PET-OMat-S (machine-learned potential) run on hexagonal FeSe (remark: without LO-TO splitting) finished: highest optical phonon frequency at Γ = 185 cm⁻¹
SevenNet-l3i5 (machine-learned potential) run on monoclinic Pt2Ni2GeSi in Cm (remark: doubtful: it relaxed to a cell whose proportions differ from the given one's by over 8%; without LO-TO splitting) finished: highest optical phonon frequency at Γ = 347 cm⁻¹